Computed values

compound; space group; theory; intrinsic resistivity at 300 K [uOhm cm]
TiRhSi; Pnma; r²SCAN; 110.0